With r²SCAN, we obtain for dicobalt silicide (Co₂Si) (space group No. 225) ((001) in-plane biaxial strain of -1%) a lowest Γ-point phonon frequency excluding acoustic modes (imaginary reported as negative) of 239.9 1/cm.
Calculations on ordered Mg₀.₂₅Hg₀.₇₅Se (space group No. 215) with LDA yield a lowest Γ-point phonon frequency excluding acoustic modes (imaginary reported as negative) of 16.64 1/cm.
Calculations on Ni1 Ru5 (space group No. 187) with r²SCAN yield a cell volume per atom of 13.1 Å^3/atom.
With AM05, we obtain for Be1 S5 Zn4 (space group No. 119) a cell volume per atom of 18.3 Å^3/atom.
With SCAN, we obtain for NbNi2 (space group Fd-3m) a cell volume per atom of 12.6 Å^3/atom.
Calculations on Pb3 S2 Se4 Sn3 (space group No. 5) ((010) in-plane biaxial strain of +1%) with AM05 yield a total energy per atom referenced to zero strain of 1.648 meV per atom and an average in-plane stress (tensile positive) of 0.984 GPa.
Calculations on Ni6InSb (space group P-6m2) with HSE06 yield a formation energy from the elements of -0.11 eV atom⁻¹.
Calculations on Al2 Co1 Ru1 (space group No. 225) with LDA yield a density of states within about 0.2 eV of the Fermi energy of 0.578 states/eV per atom and a mean Fermi velocity ⟨vF⟩ of 4.522 10⁵ m/s.